DFT results

Task: estimate the DFT (PBEsol) result for monoclinic ordered AuInTe0.25Se1.75 (space group No. 6).
Answer: a 7.793 Å, b-axis length 8.248 Å, lattice parameter c 7.914 Å, crystal density 7.041 g/cm3, mean NN distance 2.487 Å and cell angle beta (conventional cell) 116.7 deg

Task: estimate the DFT (r2SCAN) result for Mg4NiPtS8 (space group C2/m) (+1.6% uniaxial strain along [100]).
Answer: a 12.88 Å, b-axis length 7.056 Å, lattice parameter c 7.292 Å, crystal density 3.702 g/cm3, mean NN distance 2.376 Å and shortest S nearest-neighbour distance 2.300 Å

Q: What does DFT (PBEsol) give for tetragonal LaPdMnGe2 (space group No. 119) (↑↑ spin arrangement)?
A: The a is 4.238 Å, the lattice parameter c is 10.40 Å, the crystal density is 7.919 g/cm3 and the mean NN distance is 2.654 Å.

Task: estimate the DFT (r2SCAN) result for tetragonal ordered NbCo2Al0.5Ga0.5 (space group No. 123) (P4/mmm-type order, 67% pairs of dissimilar atoms).
Answer: a 4.194 Å, lattice parameter c 5.985 Å, crystal density 8.176 g/cm3 and mean NN distance 2.572 Å

Q: What does r2SCAN+D3(BJ) give for monoclinic InNbS3 (space group No. 11) (biaxial ε_∥ = -0.5%, (100) plane)?
A: The a is 7.722 Å, the b-axis length is 3.335 Å, the lattice parameter c is 8.061 Å, the crystal density is 5.197 g/cm3, the mean NN distance is 2.616 Å and the shortest Nb nearest-neighbour distance is 2.527 Å.

Task: estimate the DFT (r2SCAN) result for monoclinic Ga5AlP4As2 (space group No. 8).
Answer: a 17.02 Å, b-axis length 3.908 Å, lattice parameter c 7.817 Å, crystal density 4.261 g/cm3, mean NN distance 2.376 Å and cell angle beta (conventional cell) 103.2 deg

Task: estimate the r2SCAN+D3(BJ) result for monoclinic ordered W0.5Mo0.5S0.5Se1.5 (space group No. 6) (uniaxially strained by +0.8% along [010]).
Answer: a 5.647 Å, b-axis length 3.294 Å, lattice parameter c 12.88 Å, crystal density 7.605 g/cm3, mean NN distance 2.465 Å and shortest Mo nearest-neighbour distance 2.408 Å

Experiment gives ZnP2 (phase not stated) at ambient pressure a density of 3.51 g/cm³.
Task: estimate the hybrid DFT (HSE06) result for orthorhombic ZnP2 (space group No. 33) (P = 20 GPa).
Answer: a 8.812 Å, b-axis length 4.827 Å, lattice parameter c 4.690 Å, crystal density 4.240 g/cm3, mean NN distance 2.126 Å and shortest P nearest-neighbour distance 2.089 Å